Computed values

[r2SCAN] CuAu-I ordered In0.5Ga0.5As [No. 115], nearest-neighbor Vac_As–H_i pair, In and Ga in alternate (001) planes (the real alloy is mostly random), charge +2, atom: As with 2 Ga at 2.49 Å and 2 In at 2.66 to 2.68 Å, 4.0 Å from the defect: Bader charge of As (ground state) = -0.67 e, change in the Bader charge of As (from the perfect crystal) = 0.02 e
[r2SCAN] InN [P63mc], As on N's site at the inversion domain boundary of the type IDB* on (10-10), charge 0: Bader charge of As (on the site nearest the fault plane) = -1.06 e, distance from As to its nearest atom (on the site nearest the fault plane) = 2.473 Å, Bader charge of As (far from the fault) = -1.01 e, distance from As to its nearest atom (far from the fault) = 2.487 Å, relaxation volume (far from the fault) = 18.9 Å³
[r2SCAN] GaN [No. 186], As on N's site at the inversion domain boundary of the type IDB* on (10-10), net charge 0 e: Bader charge of As (on the site nearest the fault plane) = -1.07 e, distance from As to its nearest atom (on the site nearest the fault plane) = 2.233 Å, Bader charge of As (far from the fault) = -1.02 e, distance from As to its nearest atom (far from the fault) = 2.247 Å, relaxation volume (far from the fault) = 17.3 Å³
[r²SCAN (VASP)] GaP [No. 216], As on P's site at the coherent twin boundary on (111), rotation-type twin, total supercell charge 0: Bader charge of As (on the site nearest the fault plane) = -0.7 e, shortest As-Ga distance (on the site nearest the fault plane) = 2.427 Å, displacement of As off its site (on the site nearest the fault plane) = 0.00 Å, Bader charge of As (far from the fault) = -0.7 e, shortest As-Ga distance (far from the fault) = 2.425 Å, displacement of As off its site (far from the fault) = 0.00 Å